First-principles data

AcO₄Ta (Cmc2₁) by DD-r2SCANH with spin-orbit coupling => excess of the least direct gap over the band gap by DD-r2SCANH 0.09 eV
BaBiNa (P6̄2m) by r2SCAN meta-GGA => bulk modulus 26 GPa
(110)-oriented MgPt₂Sc surface (Fm3̄m), slab: large by learned potential, on a structure that it relaxed and DFT didn't => adsorption energy of C by a learned potential, on a structure that it relaxed and DFT didn't 2.40 eV, adsorption energy of O by a learned potential, on a structure that it relaxed and DFT didn't -0.93 eV, adsorption energy of CO by a learned potential, on a structure that it relaxed and DFT didn't -0.93 eV
(213)-oriented CuNi₂Si surface (I4/mmm), non-spin-polarized by r2SCAN meta-GGA => work function 4.71 eV
HgO₈Sr₇ (Fm3̄m) by r2SCAN meta-GGA => density 5.82 g/cm³, energy above competing phases 50 meV/atom, cohesive energy 4.88 eV/atom
LuPd7 (Fm-3m), elements: metals by r2SCAN meta-GGA => energy of the cheapest swap of two unlike atoms 0.25 eV
FrRbS (P63/mmc), (11-24) surface by HSE06, as a correction to r2SCAN+rVV10 => ionisation energy by HSE06 3.00 eV, electron affinity by HSE06 at the most stable face 0.01 eV
Cu2BeGeSe4 (I-4) by r2SCAN+rVV10 => formation energy -0.45 eV per atom
Ba₂BiLiTe (P6₃/mmc) by r2SCAN+rVV10 => magnetic moment 0.00 μB per atom
(211̄)-oriented C₇Nb₂Sc₆ surface (C2) by r2SCAN meta-GGA => surface energy 1.73 J/m²
tulameenite (CuFePt₂) by r2SCAN meta-GGA => density 15.46 g/cm³, energy above competing phases 21 meV/atom, cohesive energy 5.29 eV/atom, states at Fermi level 0.29 per eV per atom; vs measured: density 15.21 g/cm³ (tulameenite, calculated from X-ray cell)
Ag₂CuO₄V (Cc) by r2SCAN meta-GGA => shear modulus 20 GPa, Young's modulus 55 GPa